{"formula": "V_O with 2 added F near the a-Al2O3/a-InGaZn4O7 interface", "case": "distance from interface 1 into the amorphous InGaZn4O7: 1.0 Å", "xc": "HSE06", "remark": "one site in one model; a lower structure may be missing; not checked against measurements", "E_b (positive = bound) vs. 2 isolated interstitial F atoms 7.0 Å into a-InGaZn4O7, E_F at the VBM of a-InGaZn4O7 [eV]": -4.36, "dissociation energy into 2 separate interstitial F atoms 7.0 Å into amorphous InGaZn4O7 (positive if bound), Fermi level at midgap in amorphous InGaZn4O7 [eV]": 0.59, "E_b (positive = bound) vs. 2 isolated interstitial F atoms 7.0 Å into a-InGaZn4O7, E_F at the CBM of a-InGaZn4O7 [eV]": 0.76}